DFT results

bare W(110), reaction Ta(NtBu)(NMe2)3 → C10H26N4Ta* + H* (by C-H scission; Ta(NtBu)(NMe2)3 = (tert-butylimido)tris(dimethylamido)tantalum) at a full inhibitor layer of aniline (bound by aniline → C6H6N* + ½ H2; 2.7 per nm²), less one molecule per cell,, 1.48 nm² cell by optB88-vdW//r²SCAN+rVV10 (remark: not checked against measurements) -> TS energy relative to separated reactants -0.49 eV, ΔETS, inhibited minus uninhibited surface, each at its best site 2.78 eV, reaction energy before product desorption, relative to the separated reactants -1.27 eV
TiN(100) (clean surface), reaction RuCpEt(CO)2 → Ru(C5H5)(CO)2* + Et* (RuCpEt(CO)2 = dicarbonyl(cyclopentadienyl)(ethyl)ruthenium) at a full inhibitor layer of acetic acid (bound by AcOH → C2H3O2* + ½ H2; 5.6 per nm²), less one molecule per cell,, 1.78 nm² cell by rev-vdW-DF2//r²SCAN+rVV10 (remark: not checked against measurements) -> TS energy relative to separated reactants 0.78 eV, activation barrier from the adsorbed state 1.82 eV, ΔETS, inhibited minus uninhibited surface, each at its best site 0.84 eV, reaction energy before product desorption, relative to the separated reactants 0.02 eV
a-TiO2 (4.1 OH/nm²), reaction O-[C3H9Si]* + TiCl4 → O-TiCl3* + [C3H9Si]Cl at a full inhibitor layer of (dimethylamino)trimethylsilane (bound by SiMe3(NMe2) + H* → SiC3H9* + C2H7N; 3.4 per nm²), 1.46 nm² cell by rev-vdW-DF2//r²SCAN+rVV10 (remark: not checked against measurements; one patch of a glass that a learned potential made) -> TS energy relative to separated reactants 0.57 eV, activation barrier from the adsorbed state 1.26 eV, reaction energy before product desorption, relative to the separated reactants -0.76 eV, reaction energy from the separated reactants to the separated products -0.36 eV
amorphous WO3 with 4.1 OH per nm² (a model of tungsten's native oxide), reaction O-H* + Hf(NMe2)4 → O-Hf(NMe2)3* + HNMe2 (Hf(NMe2)4 = tetrakis(dimethylamido)hafnium) at a full inhibitor layer of butylphosphonic acid (bound by BuPO3H2 + OH* → PC4H10O3* + H2O; 1.4 per nm²), less one molecule per cell,, 1.46 nm² cell by r²SCAN+rVV10 (remark: not checked against measurements; from a constrained structure, not a true saddle; may be too low, as electrons probably enter the slab's coarsely sampled conduction band; one patch of a glass that a learned potential made; the true top may be higher) -> TS energy relative to separated reactants -0.92 eV, ΔETS, inhibited minus uninhibited surface, each at its best site 0.48 eV